With DFT (PBEsol), we obtain for Ru7Pt in Im-3m, No. 229 (remark: doubtful) a density of states within about 0.2 eV of the Fermi level of 1.884 states/eV per atom. Calculations on bcc wolfram with rev-vdW-DF2 yield an elastic constant C44 of 147.6 GPa, a Poisson's ratio (Hill average) of 0.287, a longitudinal speed of sound in a polycrystal of 5.198 km/s, a transverse speed of sound in a polycrystal of 2.840 km/s and an elastic Debye temperature of 374.8 K. When it is measured, the C44 is 151.4 GPa (bcc, single crystal, 298 K), the Poisson's ratio is 0.27 (298 K, typical handbook value, wrought metal), the longitudinal speed of sound is 5410 m/s, the transverse speed of sound is 2.86 km/s (298 K) and the Debye temperature is 400 K (bcc).